Computed values

[DFT-r2SCAN] Li3TlCl6 (space group R3): hole effective mass in the ab plane = 3.9 m_0, hole eff. mass (c direction) = 2.9 m_0
[r²SCAN+rVV10] Cs3RbTl2H6 (space group P-3m1): hole effective mass in the ab plane = 0.91 m_0, hole eff. mass (c direction) = 0.30 m_0
[r²SCAN+U] CdCr2SnO6 (space group R3): hole effective mass in the ab plane = 8.7 m_0, hole eff. mass (c direction) = 20 m_0
[DFT-r2SCAN] Na4InRh3O8 (space group R-3m): hole effective mass in the ab plane = 2.7 m_0, hole eff. mass (c direction) = 6.8 m_0
[DFT-r2SCAN] barium metasilicate (BaSiO3) (space group P2_1/c): hole effective mass along the b axis = 7.9 m_0, hole eff. mass (c direction) = 12 m_0
[r²SCAN+rVV10] C2H14N2Nd2O16S4 (space group P2_1/c): hole eff. mass (c direction) = 8.5 m_0, hole effective mass along the b axis = 36 m_0
[r²SCAN+rVV10] La4AsP2N (space group Cmcm): hole effective mass along a = 0.21 m_0, hole effective mass along the b axis = 1.0 m_0, hole eff. mass (c direction) = 1.2 m_0
[r²SCAN+U] MnPt3O6 (space group Cmmm): hole eff. mass (c direction) = 0.28 m_0, hole effective mass along the b axis = 34 m_0
[DFT-r2SCAN] calcium zirconate (CaZrO3) (space group R3c): hole effective mass in the ab plane = 3.7 m_0, hole eff. mass (c direction) = 4.4 m_0
[r²SCAN+rVV10] SrThS3 (space group Pnma): hole effective mass along a = 0.68 m_0, hole eff. mass (c direction) = 1.4 m_0, hole effective mass along the b axis = 1.6 m_0
[r²SCAN+U] K3VF6 (space group C2/m): hole effective mass along the b axis = 43 m_0, hole band mass in a direction inclined at 13° to [100] = 50 m_0
[DFT-r2SCAN] Ag3HgBr2F6 (space group C2/m): hole effective mass along the b axis = 0.57 m_0, hole effective mass at 5° from the c axis = 1.3 m_0, effective hole mass along a direction tilted 5° from the normal to the b–c plane = 1.9 m_0